Crystal  Symmetry  Functional  Elastic constant C13 [GPa]  Elastic constant C33 [GPa]  Elastic constant C44 [GPa]  Poisson's ratio (Hill average)
rhombohedral AsBrMo  R3m  PBE+D3(BJ)  22.87  69.72  24.67  0.223